| formula | symmetry | case | method | change in net spin moment caused by a single vacancy [μ_B] |
|---|---|---|---|---|
| LiCoV4O8 | R3m | neutral O vacancy | r2SCAN | 0.07 |